According to r²SCAN, SiO<sub>2</sub> (P3<sub>1</sub>21, #152) (α-quartz structure, uniaxial tension along [2-1-13], all other stress components relaxed) (remark: this method missed its lab check; the indices depend on the axes' setting, which may be turned 180° about c from the usual one) has an ideal strength normalized by Young's modulus of 0.505. According to transition-state theory on HSE06-D3(BJ)//r²SCAN+rVV10, the reaction SiH3CH3(g) → SiH2CH3* + H* (dissociative adsorption) at the two atoms of one dimer (bare Ge and bare Ge) on clean Si(001)-2×1 (2.36 nm² cell) (remark: r2SCAN+rVV10 missed its lab check on barriers) has a log₁₀ of the rate of crossing the barrier from the gas, per free site, in s⁻¹, at p = 1 Torr and T = 400 °C of 1.7, a log₁₀ of the rate of crossing the barrier from the gas, per free site, in s⁻¹, at p = 1 Torr and T = 600 °C of 1.9, a log₁₀ of the rate of crossing the barrier from the gas, per free site, in s⁻¹, at p = 1 Torr and T = 800 °C of 2.0, a log₁₀ of the rate of crossing the barrier from the gas, per free site, in s⁻¹, at p = 1 Torr and T = 1000 °C of 2.2, a log10(k/s⁻¹) from the adsorbed state at 400 °C of 7.7 and a log10(k/s⁻¹) from the adsorbed state at 600 °C of 8.7.